## interstitial F in a stack of amorphous SiO2 between TaN(001) electrodes with 4.0 more O per nm², 1.7 Å from the electrode's outer plane at interface 1, 8.0×10¹³ per cm²
HSE results
remark: one site in one model; not checked against measurements
formation energy with the electron reservoir at the electrode Fermi level and F2 molecules as the atomic reservoir: -4.07 eV

## interstitial H in a stack of monoclinic HfO2(010) between TiN(001) electrodes with 7.5 extra O per nm², electrode side of interface 2, 3.9 Å from the interface, 9.4×10¹³ /cm²
r²SCAN results
remark: one site in one model; only metastable here; not checked against measurements
formation energy with the electron reservoir at the electrode Fermi level and H2 molecules as the atomic reservoir: 2.10 eV

## an O vacancy in a stack of monoclinic HfO2(010) between Mo(110) electrodes, 9.2 Å from the electrode's outer plane at interface 1, in the monoclinic HfO2, at a site bonded to 4 Hf, 9.4×10¹³ per cm²
HSE results
remark: one site in one model; not checked against measurements
formation energy with the electron reservoir at the electrode Fermi level and O2 molecules as the atomic reservoir: 6.47 eV
ΔE_scav for O from this site to an interstitial position in the bulk-like part of the electrode (< 0 favourable): 5.99 eV
energy to move O from this site to the nearer interface (negative if favorable): 2.05 eV